Simulation summary

Formula	Symmetry	System	Method	Remark	Result
α-cristobalite SiO2(101) with 4.9 single silanols per nm²	-	etch step (*O)3HfF + HF(g) → (*O)2HfF2···*OH (HF adding across the Hf-O back bond; Hf in place of the reacting Si atom), 1.63 nm² cell	rev-vdW-DF2//r2SCAN+rVV10	not checked against measurements	E_ads = E(surface + reactant) − E(surface) − E(reactant) -0.83 eV; ΔE (separated reactants → product) -0.79 eV; reaction energy ΔE at the best site identified (product minus isolated reactants) -1.25 eV
SiF₂ on tetragonal WSi₂(112) with Si termination	-	-	optB88-vdW//rev-vdW-DF2	the same calculation in rev-vdW-DF2 missed its lab check on binding energies	adsorption free energy in the harmonic approximation at 200 °C and 10 Pa -0.51 eV; adsorption free energy in the harmonic approximation at 300 °C and 10 Pa -0.25 eV; adsorption free energy in the harmonic approximation at 400 °C and 10 Pa 0.01 eV
slab model of the tetragonal HfO₂ (101) surface (P42/nmc, free-standing, 2 cation layers)	-	indexing cell 3.6 Å × 3.6 Å × 5.2 Å, H₂O uptake of 4 per 45 Å² per side	r2SCAN on r2SCAN+rVV10 geometries	the same calculation in r2SCAN+rVV10 missed its lab check; it may have no barrier to the lower form; only metastable	surface energy σ (mean of both faces, relative to the crystal and free H2O at 0 K) -0.4 J/m²; ΔE_ads per H₂O vs. the bare slab (exothermic if negative) -1.116 eV
In_Ta in TaSi₂(101̄2) (Si-terminated, site depth 3.3 Å)	-	-	rev-vdW-DF2	this method missed its lab check on pure metals	In-on-Ta defect formation energy E_f (chemical potentials: gas-phase InH₃ − 3/2 H₂ for In, elemental solid for Ta) 1.83 eV; E_segr from a like site at 4.2 Å depth to this site (negative if exothermic) -0.47 eV
a-Cu₆₅Al₃₅	-	prepared by melt quenching, static atoms	r2SCAN + Kubo-Greenwood on PBEsol geometries	this method missed its lab check on glasses; one sample is partly crystalline; a learned potential made the glass	residual resistivity 75.3 μΩ cm
Mo₅Ge₃C	P6₃/mcm	r2SCAN lattice parameters and atomic positions	HSE06 + Boltzmann transport with a constant mean free path	the same calculation in r2SCAN missed its lab check; so anisotropic that a polycrystal's value can lie far from the mean	ordinary Hall effect (OHE) coefficient in a weak a-axis magnetic field at 295 K (negative for electrons) -0.755 ×10⁻¹⁰ m³/C; weak-field ordinary Hall constant at 295 K for a c-axis field (positive if hole-like) -9.63 ×10⁻¹⁰ m³/C; direction-averaged initial slope dρ_H/dB of the ordinary Hall resistivity at 295 K (negative if electron-like) -3.71 ×10⁻¹⁰ m³/C
aqueous cleavage of the Hf-O bond of Hf(OH)3-OZr(OH)3 (a cluster model of doped or mixed HfO2) by HF with H3O⁺	-	via initial addition of the incoming ligand to the metal, 1 M etchant as a preformed complex, 3 added explicit waters	ωB97M-V/C-PCM//B3LYP-D4	this method missed its lab check; includes the metal's uptake of water; the metal may hold too few waters; forms with a further bridge, which can be much lower, were left out	Gibbs free energy of the product complex relative to the separated reactants at 25 °C -232.7 kJ/mol
gas-phase reaction BMe3 + H2S → BMe2(SH) + CH4	-	-	ωB97M(2)//PBE0-D3(BJ)	not checked against measurements; the barrier from the reactants' complex may be much higher	enthalpy of activation, ΔH‡, at T = 298 K for a single step, with separated reactants as the zero of enthalpy 94.5 kJ/mol
amorphous multicomponent oxide with In, Ga and Zn cations in a mole ratio of 1:1:2	-	O atom (neighbours Ga at 1.89 Å (which has 4 O), Zn at 1.97 Å (5 O), Zn at 2.06 Å (4 O), In at 2.63 Å (6 O); 2.02 Å from the defect) at an O vacancy (charge +2; the missing O was bonded to 2 In and 2 Zn; nearest metals Zn at 2.0 Å, In at 2.4 Å, In at 2.4 Å, Zn at 3.0 Å and Ga at 3.4 Å)	LAK ΔSCF on r2SCAN geometries	not checked against measurements; a learned potential made the glass; includes a lasting rearrangement of the glass; without the cell's charged background, about 0.2 eV higher per unit of positive charge	O 1s core-level binding energy shift relative to the O average in the defect-free film 0.20 eV
free-standing (101) slab of polar orthorhombic (Pca21) ZrO₂ with 8 cation layers	-	37 Å² surface cell, each face with 1 O replaced at 2 F per O, polar along [001], faces identified by polarization as cut	LDA on r2SCAN+rVV10 geometries	not checked against measurements; the film left that phase as it relaxed, and what it became depends on the search	surface excess energy per unit area, averaged over the top and bottom surfaces and referenced to the crystal and free HF and H₂O at 0 K 0.425 J/m²; relative energy ΔE with the bulk m-phase (P21/c) and isolated HF and H₂O at 0 K as reference states 162.9 meV per cation; reaction energy relative to the bare film per O replaced by 2 F, consuming HF and releasing H₂O (negative if favorable) -3.699 eV; vacuum level on the side the polarization points toward minus that on the opposite side 0.00 eV
β-Si₃N₄(0001) substrate with reactive-site densities of 6.0 NH₂/nm² and 6.0 NH/nm²	-	reaction N-AlMe2* + NH3 + NH3 → N-AlMe(NH2)* + CH4 + NH3 (co-reactant's ligand exchange; following N-H* + AlMe3 → N-AlMe2* + CH4; the grafted Al is bonded to one N and two NH2 of the surface), slab model with a 1.50 nm² lateral cell	r2SCAN+rVV10	other bonds change too	change in the reaction energy on including ZPE, for separated reactants going to separated products 0.00 eV
pristine NiSi(010) in the Pnma setting with b as the smallest lattice parameter	-	C atom (in C8H13Pt; bonded to 3 H and Pt; C-Pt 2.06 Å) of reacted Pt(MeCp)Me3 (split into C8H13Pt (on Si) and CH3 (on Si)), coverage = 0.89/nm2	r2SCAN ΔSCF on r2SCAN+rVV10 geometries	its lab check passed, but had no case like this; the thin slab distorts; the surface is metastable, as it has a lower form; other products may be lower	C 1s core-level binding energy relative to E_F (calibrated against one experimental peak) 284.11 eV